Simulation summary

Within r2SCAN, Mo_Al in monoclinic ordered Ga0.125Al0.875N (Cm, monoclinic) (ordered alloy, Wyckoff position 4b, coordinated by 4 N at an average distance of 1.89 Å) is found to have a Bader charge on Mo for defect charge state q = +3 of 2.34 e, a Bader charge on Mo for defect charge state q = +2 of 2.10 e, a Bader charge on Mo for defect charge state q = +1 of 1.84 e and a Bader charge on Mo for defect charge state q = -2 of 0.70 e.
Within r2SCAN, Mo_Si in 4H-CSi (lattice site of multiplicity 2 and Wyckoff letter a, bonded to 4 C, bond lengths averaging 1.88 Å) is found to have a Bader charge on Mo for defect charge state q = +2 of 1.80 e, a Bader charge on Mo for defect charge state q = +1 of 1.66 e and a Bader charge on Mo for defect charge state q = 0 of 1.47 e.
Mo on Mg's site in rutile MgF2 (P42/mnm) was studied in r2SCAN, where its Bader charge on Mo for defect charge state q = +3 equals 2.97 e, its Bader charge on Mo for defect charge state q = +2 equals 2.61 e, its Bader charge on Mo for defect charge state q = +1 equals 2.14 e, its Bader charge on Mo for defect charge state q = 0 equals 1.53 e and its Bader charge on Mo for defect charge state q = -2 equals 0.25 e.
The added Mo atom (originally bonded to 4 Mo) carrying 1 hfac on Mo(110) with an adatom (1.75 nm² cell) was studied in r2SCAN+rVV10 (remark: a state may be metastable), where its Bader charge of the Mo atom equals 0.27 e, its combined Bader charge of the ligands equals -2.23 e, its outward atomic displacement of Mo equals 0.02 Å, its shortest bond distance from the Mo atom to the surface equals 2.36 Å and its CN of Mo to the surface (remaining bonds, excluding ligands) equals 4.
Within r2SCAN, Mo_Al in CuAu-ordered Ga0.5Al0.5As (P-4m2, tetragonal) (ordered phase of the alloy) (remark: this charge state isn't settled) is found to have a Bader charge on Mo for defect charge state q = 0 of 0.83 e.
Within r2SCAN, Mo on Al's site in wurtzite AlN (P63mc) (remark: this charge state isn't settled) is found to have a Bader charge on Mo for defect charge state q = 0 of 1.53 e.
Within r2SCAN, Mo_i in sinoite (N2OSi2) is found to have a Bader charge on Mo for defect charge state q = -3 of -0.22 e.
Mo_i in B-O5Ta2 (C2/c, monoclinic) was studied in r2SCAN, where its Bader charge on Mo for defect charge state q = 0 equals 1.31 e.
Mo_Ge in diamond-cubic Ge was studied in r2SCAN, where its Bader charge on Mo for defect charge state q = 0 equals 0.55 e.
Mo_Zr in tetragonal O2Zr was studied in r2SCAN (remark: this charge state isn't settled), where its Bader charge on Mo for defect charge state q = -2 equals 1.81 e.
Mo on Cd's site in wurtzite CdS (P63mc) was studied in r2SCAN+rVV10, where its Bader charge on Mo for defect charge state q = +2 equals 1.53 e and its Bader charge on Mo for defect charge state q = +1 equals 1.39 e.
Within r2SCAN, Mo_i in B3 AlP is found to have a Bader charge on Mo for defect charge state q = +3 of 0.68 e, a Bader charge on Mo for defect charge state q = +2 of 0.36 e, a Bader charge on Mo for defect charge state q = +1 of 0.03 e and a Bader charge on Mo for defect charge state q = 0 of -0.29 e.
Within r2SCAN, Mo_W in monoclinic O3W (P21/c, monoclinic) (remark: this charge state isn't settled) is found to have a Bader charge on Mo for defect charge state q = +2 of 2.88 e, a Bader charge on Mo for defect charge state q = 0 of 2.92 e and a Bader charge on Mo for defect charge state q = -2 of 2.83 e.
Within r2SCAN, Mo_i in ZB AsGa is found to have a Bader charge on Mo for defect charge state q = +2 of 0.70 e, a Bader charge on Mo for defect charge state q = +1 of 0.54 e and a Bader charge on Mo for defect charge state q = 0 of 0.38 e.